N-site Ge (Ge_N) in wurtzite GaN (space group P63mc, #186) (charge 0, spin 1/2, about C1 symmetry, nucleus: Ga with 4 N at 1.93 to 1.95 Å, 5.0 Å from the atom with the most spin) was studied in HSE06 (remark: the isotropic part lacks core polarization), where its principal ⁶⁹Ga hyperfine value (smallest in size) equals 21.0 MHz, its principal ⁶⁹Ga hyperfine value (middle in size) equals 21.9 MHz and its principal ⁶⁹Ga hyperfine value (largest in size) equals 31.8 MHz.
Within HSE06, C in an interstitial position (C_i) in beta-Ga2O3 (space group C2/m, #12) (charge +3, spin 1/2, about Cs symmetry, nucleus: Ga with 6 O at 1.87 to 2.16 Å, 2.56 Å from the atom with the most spin) (remark: this charge is never the stable one; the isotropic part lacks core polarization) is found to have a principal ⁶⁹Ga hyperfine value (smallest in size) of 119 MHz, a principal ⁶⁹Ga hyperfine value (middle in size) of 119 MHz and a principal ⁶⁹Ga hyperfine value (largest in size) of 127 MHz.
Within HSE06, the O-Sn pair (O_i–Sn_Ga) in ZnGaInO4 (space group P2/m, #10) (Ga and Zn ordered in rows, charge 0, spin 1/2, about C1 symmetry, nucleus: Ga with 5 O at 1.84 to 2.06 Å, 1.84 Å from the atom with the most spin) (remark: this charge is never the stable one; the isotropic part lacks core polarization) is found to have a principal ⁶⁹Ga hyperfine value (smallest in size) of -56.7 MHz, a principal ⁶⁹Ga hyperfine value (middle in size) of -71.0 MHz and a principal ⁶⁹Ga hyperfine value (largest in size) of -71.6 MHz.